crystal  symmetry  case  theory  remark  result
LiAgAlGaS₄  I4̄, tetragonal  -  r2SCAN  -  reciprocal of the direction-averaged inverse hole effective mass 1.542 m0; G_VRH 23.12 GPa; Young's modulus E in the Hill approximation 61.17 GPa; elastic stiffness coefficient c11 78.57 GPa; elastic stiffness coefficient c12 42.80 GPa; elastic stiffness coefficient c13 49.98 GPa
Ga3AlP4  I-42m  Sn substituting for P, 1 in 16  AM05  doubtful: it includes the strain energy of another functional's geometry  ΔE_sub 2.20 eV